First-principles data

## (110)-oriented Ti₂TaIr surface [P4/mmm], t_film = 6.5 Å
LDA results
work function: 4.58 eV